Simulation summary

We ran r²SCAN ΔSCF on a Cd–Li defect pair (Cd_Ga–Li_i) in GaN (gallium mononitride) (charge 0, atom: Li with 3 N at 1.95 to 1.97 Å, 5 Ga at 2.35 to 2.39 Å and 1 Cd at 2.40 Å, part of the defect) (remark: such values missed their lab check, which had only other elements) and found that its Li 1s core-level binding energy shift relative to substitutional Li on the Ga site in charge state -2 is 3.42 eV, its initial-state Li 1s binding-energy shift with respect to the Li_Ga defect with charge -2 is 3.86 eV and its final-state screening term in ΔEB(Li 1s) relative to Li_Ga(q = -2) is -0.44 eV.